EAM (force field) run on Co-Pd-Ni compound Co6PdNi5 (space group Immm, #71) finished: lowest ω_opt(Γ) (< 0 if imaginary) = 105.8 1/cm